First-principles data

According to r²SCAN, TaC (Fm-3m) (stretched along [110], otherwise unconstrained) has a transverse strain (perpendicular to the load and to [001], at 1% tensile strain) of -0.4 %, a transverse strain (perpendicular to the load and to [001], at 2.5% tensile strain) of -0.9 %, a transverse strain (perpendicular to the load and to [001], at 5% tensile strain) of -1.7 % and a transverse strain (perpendicular to the load and to [001], at 7.5% tensile strain) of -2.4 %.
At the r2SCAN ΔSCF level, a Ga atom (neighbours O at 1.77, 1.86, 1.86 and 1.93 Å; nearest metal Ga at 3.15 Å) in indium gallium oxide (amorphous, 1 In per 2 Ga) (pristine, quenched model 7) (remark: not checked against measurements; a learned potential made the glass) shows a core-level Ga 2p binding-energy shift (relative to its element's mean in the defect-free film) of -0.18 eV.
According to r2SCAN+rVV10, the reaction Ti(NMe2)4 → Ti(NMe2)3* + NMe2* (dissociative adsorption) on GaAs(110) clean surface (slab model with a 1.35 nm² lateral cell) (remark: the saddle covers only a later part of the step; the saddle may be that of another motion) has a Ti-As distance at the transition state (a bond that the reaction forms) of 2.65 Å, a N-Ga distance at the transition state (a bond that the reaction forms) of 1.90 Å, a Ti-N distance at the transition state (a bond that the reaction breaks) of 3.21 Å and a lower bound on the transition state's imaginary frequency of 42 cm-1.
According to transition-state theory with Eckart tunneling on ωB97M-V//ωB97X-D3(BJ), the gas-phase protolysis NbH3Cp2 + HCOOH → NbH2(HCOO)Cp2 + H2 (remark: this method missed its lab check on rates) has a log10 of the rate constant in cm³ molecule⁻¹ s⁻¹ (100 °C, high-pressure limit) of -27.1, a log10 of the rate constant in cm³ molecule⁻¹ s⁻¹ (200 °C, high-pressure limit) of -24.3, a log10 of the rate constant in cm³ molecule⁻¹ s⁻¹ (300 °C, high-pressure limit) of -22.4 and a log10 of the rate constant in cm³ molecule⁻¹ s⁻¹ (400 °C, high-pressure limit) of -21.0.